* tetragonal Pt2AuAl in P4/mmm: HSE06 bulk modulus 213 GPa
* orthorhombic Nb5Pd in Cmmm, -2% biaxial strain parallel to (010): r2SCAN+D3(BJ) density of states within about 0.2 eV of the Fermi level 0.823 states/eV per atom, energy relative to the unstrained cell 12.39 meV/atom, mean in-plane stress, positive in tension -5.628 GPa
* InGaPSb in R3m, on the lattice of InGaAsSb: LDA density of states within about 0.2 eV of the Fermi level 0.145 states/eV per atom
* rhombohedral Ca2Pd3Sn2 in R3m: PBEsol lowest optical phonon at the zone centre (negative if imaginary) 63.21 cm⁻¹, resistivity from phonons at 300 K (in the basal plane) 31.04 μΩ cm, resistivity from phonons at 300 K (along c) 38.91 μΩ cm, electron-phonon coupling constant λ 0.639, electrons' mean free path at 300 K 5.106 nm
* orthorhombic Y5SbBi4 in Immm: r2SCAN (remark: without LO-TO splitting) highest zone-center phonon 163 cm⁻¹
* trigonal TlCdPCl6 in P312: PBEsol elastic Debye temperature 145.5 K
* monoclinic Y2GeBrCl in C2/m: LDA (remark: doubtful: it includes the strain energy of another functional's geometry) formation energy -1.7 eV per atom
* InGa3BNP4 in Cm: PBEsol energy of mixing from Ga4BNP4 and In4BNP4 in the Cm structure 15.10 meV/atom
* orthorhombic Mg2AsN3 in Cmc21: r2SCAN transverse speed of sound in a polycrystal 4.511 km/s, elastic Debye temperature 653.5 K
* hexagonal CsCuS in P63/mmc: r2SCAN (remark: without LO-TO splitting) highest zone-center phonon 221 cm⁻¹
* monoclinic MgZnCd5Te7 in Cm: LDA (remark: doubtful: it includes the strain energy of another functional's geometry) formation energy -0.4 eV per atom
* HfGeO4 in I41/amd: LDA electron effective mass 0.45 electron masses
* tetragonal Ti2Ir in I4/mmm: BEEF-vdW (remark: without LO-TO splitting) highest zone-center phonon 349 cm⁻¹
* Ga3In2As4Sb in Cm: PET-MAD-S 1.6 (machine-learned potential) shear modulus (Hill average) 31.86 GPa, Young's modulus (Hill average) 80.35 GPa, Poisson's ratio (Hill average) 0.261, Vickers hardness (empirical estimate) 4.810 GPa, longitudinal speed of sound in a polycrystal 4.245 km/s, transverse speed of sound in a polycrystal 2.413 km/s
* tetragonal TaOsRh2 in P4/mmm: PBEsol (remark: doubtful: differences from other cells or methods may come from unequal k-meshes, smearings or other settings) shear modulus (Hill average) 177.0 GPa, Young's modulus (Hill average) 447.4 GPa, elastic constant C11 467.1 GPa, elastic constant C12 268.2 GPa, elastic constant C13 217.4 GPa, elastic constant C33 504.5 GPa
* trigonal BaSrPd2As2 in P-3m1: r2SCAN (remark: doubtful) resistivity from phonons at 300 K (along c) 876.7 μΩ cm, electrons' mean free path at 300 K 6.112 nm
* gupeiite (triiron silicide): PBEsol (remark: without LO-TO splitting) highest zone-center phonon 349 cm⁻¹
* tetragonal Ba2V2Se2OF2 in I4/mmm: LDA (remark: not the ground state; doubtful: it relaxed to a cell whose proportions differ from the given one's by over 8%) density of states within about 0.2 eV of the Fermi level 0.587 states/eV per atom, largest spin moment on one atom 0.000 μB
* tetragonal Mg2TiCd in P4/mmm: PBEsol (remark: not the ground state) volume 19 Å³ per atom
* tetragonal Be2SnSiAs4 in I-4: r2SCAN+D3(BJ) calculated band gap 1.0 eV
* rhombohedral Bi3InSe6 in R3m: HSE06+D3(BJ) calculated smallest direct gap 0.768 eV
* cubic BaPt4Ga in F-43m: HSE06 (remark: without LO-TO splitting) highest zone-center phonon 207 cm⁻¹
* rhombohedral Sc3In3YN7 in R3m: PBEsol static dielectric constant 45
* Ir5Ni in P4/mmm, -1% biaxial strain in the (110) plane: HSE06 lowest optical phonon at the zone centre (negative if imaginary) 83.41 cm⁻¹